Q: What does r2SCAN+rVV10 give for one CO2 molecule on free-standing monolayer h-BN with a ten-atom hole (two fused rings) whose 8 rim atoms each carry one H (the relaxed defect's two sides differ, and one is called the upper, at the transition state for passing through)?
A: The largest harmonic wavenumber from the guest-only partial Hessian (sheet frozen) is 2405 cm^-1, the frozen-sheet ν̃_harm of the 2nd highest guest mode is 1349 cm^-1, the 3rd highest harmonic wavenumber of the guest with the sheet frozen is 632 cm^-1, the 4th largest harmonic eigenfrequency of the guest with the host lattice fixed is 617 cm^-1 and the 5th largest harmonic eigenfrequency of the guest with the host lattice fixed is 128 cm^-1.

Task: estimate the r2SCAN+rVV10 result for an isolated HF molecule on unsupported graphene with a V6 pore (one hexagon removed) lined by 6 O atoms in place of C (at the transition state for passing through).
Answer: largest harmonic wavenumber from the guest-only partial Hessian (sheet frozen) 3908 cm^-1, frozen-sheet ν̃_harm of the 2nd highest guest mode 545 cm^-1, 3rd highest harmonic wavenumber of the guest with the sheet frozen 482 cm^-1, 4th largest harmonic eigenfrequency of the guest with the host lattice fixed 147 cm^-1 and 5th largest harmonic eigenfrequency of the guest with the host lattice fixed 135 cm^-1

Q: What does r2SCAN+rVV10 give for one He atom on free-standing graphene with a six-atom hole (one ring) (at the transition state for passing through)?
A: The largest harmonic wavenumber from the guest-only partial Hessian (sheet frozen) is 186 cm^-1, the frozen-sheet ν̃_harm of the 2nd highest guest mode is 150 cm^-1 and the ν‡ along the reaction coordinate (sheet held fixed) is 127 cm^-1.

Q: What does r2SCAN+rVV10 give for one H atom on free-standing monolayer h-BN with a four-atom hole (one N and its three neighbours) whose 6 rim atoms are replaced by O (where it lands) (remark: within the noise)?
A: The largest harmonic wavenumber from the guest-only partial Hessian (sheet frozen) is 146 cm^-1, the frozen-sheet ν̃_harm of the 2nd highest guest mode is 81 cm^-1 and the harmonic wavenumber of the guest with the sheet held still (3rd highest mode, negative if imaginary) is -107 cm-1.

Task: estimate the r2SCAN+rVV10 result for one F atom on free-standing monolayer h-BN with a four-atom hole (one N and its three neighbours) whose 6 rim atoms are replaced by O (at the transition state for passing through) (remark: within the noise).
Answer: harmonic wavenumber of the guest with the sheet held still (3rd highest mode, negative if imaginary) -55 cm-1

Q: What does r2SCAN+rVV10 give for one fluorine atom on suspended defect-free monolayer 1H-WS2 (where it lands) (remark: within the noise)?
A: The frozen-sheet ν̃_harm of the 2nd highest guest mode is 82 cm^-1 and the 3rd highest harmonic wavenumber of the guest with the sheet frozen is 62 cm^-1.

Task: estimate the r2SCAN+rVV10 result for one Ar atom on ML h-BN (freestanding, no defects) (at the transition state for passing through) (remark: bonds of the sheet break open).
Answer: largest harmonic wavenumber from the guest-only partial Hessian (sheet frozen) 389 cm^-1, frozen-sheet ν̃_harm of the 2nd highest guest mode 260 cm^-1 and ν‡ along the reaction coordinate (sheet held fixed) 105 cm^-1